Simulation summary

formula & symmetry & method & remark & E_form [eV/atom] \\
\hline
FeRh2Pt3 & P3m1 & r2SCAN meta-GGA & doubtful: it includes the strain energy of another functional's geometry & -0.1 \\